{"compound": "mercury(I) tungstate", "space_group": "C2/c", "method": "r²SCAN with independent particles and HSE06's gap, at long wavelengths", "long-wave birefringence by independent particles": 0.500, "long-wave refractive index by independent particles": 2.28}
{"compound": "perovskite MnVO3", "space_group": "Pnma", "method": "r²SCAN+U with independent particles and r²SCAN+U's gap, at long wavelengths", "long-wave birefringence by independent particles": 0.660, "long-wave refractive index by independent particles": 3.04}
{"compound": "columbite-type tin(IV) oxide", "method": "r²SCAN with independent particles and G0W0's gap, at long wavelengths", "long-wave birefringence by independent particles": 0.035, "long-wave refractive index by independent particles": 1.93, "measured": "SnO2 (cassiterite (tetragonal), P42/mnm): size of the birefringence = 0.096; SnO2 (rutile, P42/mnm): refractive index = 2.006"}
{"compound": "NbInLaLiN4", "space_group": "I-4", "method": "r²SCAN with independent particles and HSE06's gap, at long wavelengths", "long-wave birefringence by independent particles": 0.153, "long-wave refractive index by independent particles": 2.56}
{"compound": "zinc-blende tin monocarbide", "method": "an independent-particle absorption spectrum (r²SCAN, shifted to HSE06's gap)", "long-wave birefringence by independent particles": 0.000, "spread of the onset of absorption between polarisations [eV]": 0.00, "long-wave refractive index by independent particles": 2.83, "electronic permittivity by independent particles": 8.02, "theoretical height of the onset of absorption above the band gap [eV]": 0.02}
{"compound": "GaIn2SiS3", "space_group": "P-3m1", "method": "r²SCAN with independent particles and HSE06's gap, at long wavelengths", "long-wave birefringence by independent particles": 0.107, "long-wave refractive index by independent particles": 2.68}
{"compound": "NbLuO3", "space_group": "Pnma", "method": "r²SCAN with independent particles and HSE06's gap, at long wavelengths", "long-wave birefringence by independent particles": 0.563, "long-wave refractive index by independent particles": 2.96}
{"compound": "In4BaTe7", "space_group": "P4/mbm", "method": "an independent-particle absorption spectrum (r²SCAN+rVV10, shifted to HSE06's gap)", "long-wave birefringence by independent particles": 0.493, "spread of the onset of absorption between polarisations [eV]": 0.24, "long-wave refractive index by independent particles": 3.84, "electronic permittivity by independent particles": 14.77, "limiting solar efficiency of a film 50 nm thick [%]": 4.8, "theoretical height of the onset of absorption above the band gap [eV]": 0.69}
{"compound": "dititanium trioxide", "space_group": "Pbcn", "method": "r²SCAN+U with independent particles and r²SCAN+U's gap, at long wavelengths", "long-wave birefringence by independent particles": 0.110, "long-wave refractive index by independent particles": 2.53}
{"compound": "dipotassium tritelluride", "space_group": "Pnma", "method": "r²SCAN+rVV10 with independent particles and HSE06's gap, at long wavelengths", "long-wave birefringence by independent particles": 1.556, "long-wave refractive index by independent particles": 2.93}
{"compound": "Ge6S7", "space_group": "Cmcm", "method": "r²SCAN+D4 with independent particles and HSE06's gap, at long wavelengths", "long-wave birefringence by independent particles": 0.399, "long-wave refractive index by independent particles": 2.65}
{"compound": "W15Te6Se10S14", "space_group": "P-6", "method": "r²SCAN with independent particles and HSE06's gap, at long wavelengths", "long-wave birefringence by independent particles": 0.642, "long-wave refractive index by independent particles": 3.56}
{"compound": "FeMoO3", "space_group": "R-3", "method": "r²SCAN+U with independent particles and r²SCAN+U's gap, at long wavelengths", "long-wave birefringence by independent particles": 0.140, "long-wave refractive index by independent particles": 2.63}
{"compound": "Sn2Sr4Se9", "space_group": "Pbam", "method": "r²SCAN+rVV10 with independent particles and HSE06's gap, at long wavelengths", "long-wave birefringence by independent particles": 0.255, "long-wave refractive index by independent particles": 2.64}
{"compound": "TiBi12O20", "space_group": "I23", "method": "r²SCAN with independent particles and HSE06's gap, at long wavelengths", "long-wave birefringence by independent particles": 0.000, "long-wave refractive index by independent particles": 2.31, "measured": "refractive index = 2.5619 (γ, bcc sillenite)"}
{"compound": "WInO4", "space_group": "C2/m", "method": "r²SCAN with independent particles and G0W0's gap, at long wavelengths", "long-wave birefringence by independent particles": 0.490, "long-wave refractive index by independent particles": 2.34}